interstitial H atom in the vicinity of the a-HfO2/a-SiO2 interface, d = 5.5 Å from interface 2 into a-HfO2, bonding: 1 O (q = +2), 3 Hf (q = -1) by DFT-HSE06 (remark: one site in one model; this method missed its lab check; includes rebonding) -> mass-weighted atomic displacement on charge capture or emission, ΔQ (+1/-1) 15.1 amu^½ Å
IrAl(110) (Al/Ir-terminated) with an acac adlayer, 1.02 nm² cell, acac: acetylacetonate by r2SCAN+rVV10//rev-vdW-DF2 (remark: not checked against measurements; the surface itself rearranges) -> average formation energy per adsorbate at a coverage of 2.9 nm⁻², relative to gas-phase CH4, H2O and H2 4.47 eV
amorphous Ta2O5 surface with an OH density of 4.7 nm⁻², inhibitor layer of trimethoxy(propyl)silane (bound by Si(nPr)(OMe)3 + H* → SiC5H13O2* + CH4O), 1.27 nm² surface unit cell by ωB97M-V//r2SCAN+rVV10 (remark: r2SCAN+rVV10 missed its lab check on layers' densities and losses; one patch of a glass that a learned potential made; the slab has a lower form) -> incremental reaction energy per molecule from 0 to 0.8 molecules per nm² -1.37 eV, incremental reaction energy per molecule from 0.8 to 1.6 molecules per nm² -1.09 eV, incremental reaction energy per molecule from 1.6 to 2.4 molecules per nm² -0.78 eV
HCl adsorbed on bare WC(0001), ending in W, coverage 1.14 per nm², intact by RPBE (remark: the same calculation in r2SCAN+rVV10 missed its lab check; at best metastable, as a reacted form is lower in r2SCAN+rVV10) -> E_ads (negative for stable adsorption) 0.03 eV
β-Si3N4 [P63/m], Ir on Si's site, net spin 0 μB at charge -3 and 1 μB at charge -4 by DFT-HSE06 (remark: an unsure charge correction) -> mass-weighted structural difference ΔQ = (Σ m_i ΔR_i²)^½ between charge states -3 and -4 3.94 amu^½ Å, peak atomic displacement for the -3/-4 charge-state pair 0.25 Å
amorphous mixed oxide of indium, gallium and zinc in the atomic proportions 1:1:4, O vacancy holding one H (charge 0; as H on metal; the missing O was bonded to 1 Ga and 2 Zn; nearest metals Ga at 1.8 Å, Zn at 1.9 Å, Zn at 2.1 Å, Zn at 3.2 Å and Zn at 3.2 Å) by DFT-r2SCAN (remark: not checked against measurements; a learned potential made the glass; this form is never the stable one in HSE06) -> In, Ga and H hyperfine-induced ESR width (SD of the full spectrum about its centre) 77.0 mT, root-mean-square width of the entire electron spin resonance spectrum arising from indium, gallium and hydrogen hyperfine interactions (neglecting the nucleus that broadens it most) 9.2 mT, participation ratio (PR) of the spin density as a fraction of a roughly 160-atom cell 0.044
gaseous Ru(mmp)3, mmp: 1-methoxy-2-methyl-2-propoxo by PBE0-D3(BJ) -> shortest Ru-O distance, centre to ligand 1.933 Å, upper end of the range of central Ru to ligand O distances 2.219 Å, IAO charge on the central Ru 1.15 e, q(Ru) of the central atom from Bader analysis 1.55 e
monoclinic indium gallium zinc oxide (InGaZnO4) [P2/m], Ga_Zn-O_i complex, Ga and Zn ordered in rows, charge 0, spin 1/2, about C1 symmetry, nucleus: O with 2 Ga at 1.81 to 1.91 Å and 1 Zn at 2.13 Å, 2.09 Å from the atom with the most spin by DFT-HSE06 (remark: this charge is never the stable one) -> p-projected spin magnetization within the atom's PAW sphere 0.337 electrons
adsorbate-free Mo (110) facet, Hf atom (bonded to 4 I, and to 4 Mo of the surface) of intact adsorbed HfI4, surface coverage 0.89 nm⁻² by r2SCAN on r2SCAN+rVV10 geometries (remark: partly dissociated, with a bond stretched by over 18%) -> initial-state Bader charge of Hf (no core hole) 1.27 e, Bader charge of Hf with the core hole (hole charge included) 0.75 e, gain in QTAIM electron population of the adsorbate due to the core hole (exaggerates the charge transfer) 1.36
one Cd atom on free-standing graphene with a six-atom hole (one ring), where it lands by r2SCAN+rVV10 -> net atomic charge of Cd from Bader analysis 0.85 e, Hirshfeld spin population of Cd, N↑ − N↓ 0.12 μ_B, net spin magnetization 0 μ_B, distance of closest approach between Cd and C atoms 2.20 Å
Ga(OH)2(H2O)–NHGa(OH)2(H2O) + H2O (aqueous Ga–N cleavage, GaN cluster model), hydrolytic cleavage in neat water with 3 additional explicit waters by ωB97M-V/SMD//B3LYP-D4 (remark: this method missed its lab check; the metal has fewer neighbors than in many solids, so may react far more easily than its film; the metal may hold too few waters; ωB97M-V's barriers on metals are below measured ones; forms with a further bridge, which can be much lower, were left out) -> largest free energy barrier at 25 °C measured from the reactants or any preceding minimum 60.5 kJ/mol, log10 of the pseudo-first-order Eyring rate constant per bond in s⁻¹ at 25 °C in pure water 2.2
wurtzite Al0.67Sc0.33N alloyed with Y at 8.33% of the cation sites, (0001) epitaxial film, -1% biaxial strain, alloy modeled by one Al28Sc16Y4N48 SQS, polarization reversal of 48 formula units along the lowest path found without constraints by r2SCAN+rVV10 -> saddle-point volume per cation site 24.26 Å3, (c/a)_TS 1.568, calculated E_gap (at the transition state) 3.26 eV